Simulation summary

crystal  symmetry  system  functional  remark  result
SrCaInN  #63  -  r2SCAN+SOC  -  enthalpy of formation -0.77 eV/atom
A15 Cr₃Ge  -  aluminum at the germanium position, 1 out of 8  GGA-PBEsol  -  energy of substitution 0.29 eV
Mo₂RuNi  #123  copper at the nickel position, 1 out of 8  r2SCAN+rVV10  -  DOS within ~0.4 eV of EF 0.632 states/eV per atom
NaPSe3  C2/m  (010) surface, 7.7 Å film  HSE06 hybrid DFT  -  γ_surf 0.16 J/m^2
CaMg3F8  Immm  -  HSE06+BSE  -  refractive index at λ = 589 nm from the Bethe–Salpeter equation 1.451
CrTiHfN₃(11-20) surface  #156  7.7 Å thick  HSE06 hybrid DFT  not the ground state; doubtful: the cells may be in different spin or electronic states, so their differences needn't come from the stated change  vacuum work function 3.47 eV
La3Pd  Cmcm  neutral Pd vacancy, 24-atom cell  GGA-PBEsol  -  DOS within ~0.4 eV of EF 1.339 states/eV per atom
Pd2AsTe  P-6m2  (11-20) surface, 9.9 Å film  optB86b-vdW  -  vacuum work function 4.94 eV
Nb₂Ru(10-10) surface  #164  11.7 Å thick  GGA-PBEsol  -  γ_surf 2.85 J/m^2
HfWO₄(110) surface  #109  4.8 Å thick  r2SCAN meta-GGA  -  γ_surf 1.49 J/m^2
CsScMnBr₆  #149  chlorine at the bromine position, 16.7% Cl doping  PBEsol+U  -  net spin magnetic moment per cell 5 Bohr magnetons; maximum spin magnetic moment on a single atom 4.607 Bohr magnetons
Zr₃Co₂Cu(110) surface  #123  9.0 Å thick  r2SCAN meta-GGA  -  vacuum work function 3.76 eV